{"formula": "tetragonal InIr₂Sc", "sg": "No. 123", "case": "neutral indium vacancy defect, 32 atoms/cell", "xc": "DFT (r2SCAN)", "average nearest-neighbor outward relaxation at the defect site [Å]": -0.051, "maximum host-atom displacement [Å]": 0.137}
{"formula": "tetragonal Ir₃MoZr₄", "sg": "No. 139", "case": "iron substituting for iridium (site 2 of 2), 1/12 substitution", "xc": "r2SCAN+rVV10", "remark": "doubtful: it includes the strain energy of another functional's geometry", "substitution energy [eV]": 1.59}
{"formula": "rhombohedral CsO₂Tl", "sg": "No. 166", "case": "(11-20) face, film thickness 3.5 Å", "xc": "hybrid DFT (HSE06)", "calculated E_g (direct) [eV]": 3.232}
{"formula": "hexagonal Ag₃LaNi₂", "sg": "No. 191", "case": "manganese substituting for nickel, 1/12 substitution", "xc": "DFT-PBEsol", "density of states within about 0.4 eV of the Fermi energy [states/eV per atom]": 0.548, "electron spin polarization in an energy window around E_F [%]": -10.13, "M_tot per cell [μ_B]": 4.024, "max. atomic spin moment m_s [μ_B]": 3.734}